| compound | symmetry | system | functional | remark | result |
|---|---|---|---|---|---|
| BN | F-43m | O on N's site next to S on N's site, charge +1, spin 1/2, about Cs symmetry, nucleus: B with 3 N at 1.53 to 1.54 Å and 1 S at 1.78 Å, 2.66 Å from the atom with the most spin | DD-PBE0 on HSE06 geometries | this charge is never the stable one | isotropic hyperfine parameter a for ¹¹B 26.0 MHz; axial part b of the boron-11 hyperfine tensor (where A∥ = a + 2b) 2.55 MHz; e²qQ/h for ¹¹B 0.79 MHz; local spin population from Voronoi analysis 0.040 electrons |
| magnesia (MgO) | - | B<sub>Mg</sub>–Li<sub>Mg</sub>, charge -1, spin 1/2, about Cs symmetry, nucleus: B with 3 O at 1.51 to 1.58 Å, 1 Li at 2.50 Å and 2 Mg at 2.51 Å, part of the defect and with the most spin | HSE | in a test radical the isotropic part was over 25% off the all-electron value | isotropic hyperfine parameter a for ¹¹B 629 MHz; axial part b of the boron-11 hyperfine tensor (where A∥ = a + 2b) 37.8 MHz |
| wurtzite GaN | P63mc | B on Ga's site next to Fe on Ga's site, charge 0, spin 5/2, about C1 symmetry, nucleus: B with 4 N at 1.65 to 1.68 Å, part of the defect, 3.12 Å from the atom with the most spin | HSE | in a test radical the isotropic part was over 25% off the all-electron value | isotropic hyperfine parameter a for ¹¹B 1.00 MHz; axial part b of the boron-11 hyperfine tensor (where A∥ = a + 2b) 0.83 MHz |